DFT results

With DFT (PBEsol), we obtain for Ni/V(110) (single adatom) a minimum adatom–V distance in the ground-state adsorption geometry of 2.28 Å, a vertical distance above the outermost atom of the clean surface, at the minimum-energy site of 1.70 Å, a q_Bader at the most stable adsorption site of -0.59 e and an abs(μ_spin) on the adatom (Hirshfeld, lowest site) of 0.00 Bohr magnetons.